| crystal | case | functional | remark | transition level above valence band of bixbyite In2O3 (0/-1) [eV] |
|---|---|---|---|---|
| H at an interstitial site near the interface between (001)-oriented bixbyite In₂O₃ and an amorphous Al₂O₃ overlayer | 0.9 Å into the bixbyite In2O3 from interface 1, bonded to 1 O at charge +1, bonded to 1 Al + 1 In at charge -1 | r²SCAN | one site in one model; a metastable level in HSE06; the same calculation in HSE06 missed its lab check | 1.25 |